Computed values

Task: estimate the r2SCAN result for an Ag2 Cd1 S3 Se1 Si1(0 1 0) slab [Cm] (7.8 Å thick film).
Answer: surface formation energy 0.42 J/m2

Task: estimate the HISS result for Ag1 Ba1 Ca1 Pd1 [C2].
Answer: electronic density of states near the Fermi level (within about 0.4 eV) 0.408 states/eV per atom

Task: estimate the PBEsol+SOC result for Br6 Cu1 Li1 Ru1 [R3] (remark: doubtful: it includes the strain energy of another functional's geometry).
Answer: mixing energy relative to Li2RuBr6 and Cu2RuBr6 in the R-3 structure -14.60 meV atom⁻¹

Q: What does r2SCAN give for a neutral S-on-Se antisite (site 2 of 3) in TaPt2S3Se3 [P3m1] (36-atom cell, from the pure elements) (remark: doubtful: it includes the strain energy of another functional's geometry)?
A: The defect formation energy is -0.38 eV.

Q: What does PBEsol give for an Ir1 Mg1 Sc2(1 1 0) slab [P4/mmm] (13.2 Å thick film)?
A: The electronic density of states near the Fermi level (within about 0.2 eV) is 0.672 states/eV per atom.

Q: What does HSE06+D3(BJ) give for S4 Ta1 W1 [Pmma]?
A: The volume is 17.5 Å³/atom.

Task: estimate the BEEF-vdW result for a Nb-on-Ni substitution in L10 NiFe [P4/mmm] (sublattice concentration 1/16).
Answer: electronic density of states near the Fermi level (within about 0.4 eV) 0.823 states/eV per atom, spin polarization P close to the Fermi level -47.09 % and largest single-site spin moment (m_max) 2.633 μ_B

Q: What does r²SCAN+rVV10 give for a Hg1 Te2 Zn1(1 1 0) slab [I-42d] (6.7 Å thick film)?
A: The EA is 3.74 eV.

Q: What does HSE06 give for a L12 USn3(1 1 1) slab (10.5 Å thick film) (remark: not the ground state; doubtful)?
A: The work function is 3.95 eV.

Q: What does r²SCAN+SOC give for a Cu3 Ge1(3 1 1) slab [Pm-3m] (11.0 Å thick film)?
A: The work function is 4.51 eV.
Experimentally, Cu3 Ge1 (Pmmn) has a work function of 4.47 eV (epitaxial film on sapphire, average value, Kelvin probe force microscopy).

Q: What does r2SCAN give for an Al2 O1 Zr3(0 0 1) slab [P4_132] (5.5 Å thick film)?
A: The EA is 3.35 eV.

Task: estimate the HSE06 result for the (100) surface of CaPt2Ga2 [I4/mmm] (4.1 Å film) (remark: doubtful: it includes the strain energy of another functional's geometry).
Answer: surface formation energy 1.08 J/m2

Q: What does r²SCAN+D3(BJ) give for a Fe-on-Mo substitution (next to 3 S and 3 Se) in Mo1 S1 Se1 [P3m1] (sublattice concentration 1/12)?
A: The total spin magnetic moment of the cell is 2.001 μ_B and the largest single-site spin moment (m_max) is 2.459 μ_B.

Q: What does HSE06 give for a Cd3 S2 Te1(1 0 0) slab [Imm2] (6.4 Å thick film)?
A: The calculated minimum vertical band gap is 2.516 eV.

Q: What does r2SCAN give for a Sr-on-Y substitution (next to 7 Pd) in Cu1 Pd3 Y4 [Pmm2] (sublattice concentration 1/16)?
A: The electronic density of states near the Fermi level (within about 0.4 eV) is 0.642 states/eV per atom.

Q: What does AM05 give for Fe1 Si1 [Pm-3m]?
A: The electronic density of states near the Fermi level (within about 0.4 eV) is 0.501 states/eV per atom.

Q: What does r²SCAN+D3(BJ)-ATM give for an In-on-Zn substitution in Cu1 Hf1 Zn1 [P31m] (sublattice concentration 1/9)?
A: The substitution energy is 0.09 eV.

Q: What does vdW-DF-cx give for a neutral Ni vacancy in Au4 Cu2 Ni1 [I4/mmm] (28-atom supercell, elemental reference states) (remark: doubtful: it includes the strain energy of another functional's geometry)?
A: The defect formation energy is 0.82 eV.

Task: estimate the TASK result for Fr5Br4I [Immm].
Answer: conduction-band effective mass 0.38 m_e

Q: What does PBEsol+DMFT give for a Mo1 O6 Sn2(0 0 1) slab [P4_2/mnm] (14.6 Å thick film)?
A: The max. long-lived d moment (PM state) is 1.801 μ_B and the largest instantaneous d-electron local moment is 2.159 μ_B.

Q: What does HSE06 give for Ba1 Hf1 S3 [Cmcm] (remark: doubtful)?
A: The direction-averaged hole mass mh (harmonic mean) is 0.503 m_e.

Q: What does PBEsol give for Fe3Co2PtNi6 [Pm]?
A: The net magnetization is 1.25 μB per atom.

Q: What does HSE06 give for an Al1 Cs6 Sb3(0 1 0) slab [P2_1/m] (6.4 Å thick film)?
A: The IP is 1.92 eV.

Q: What does r2SCAN give for Hf1 Mg2 Zn3 [P4/mmm]?
A: The a is 3.159 Å, the lattice parameter c is 10.40 Å, the calculated density is 6.773 g/cm3, the average nearest-neighbor distance is 2.819 Å and the minimum distance between any two atoms is 2.811 Å.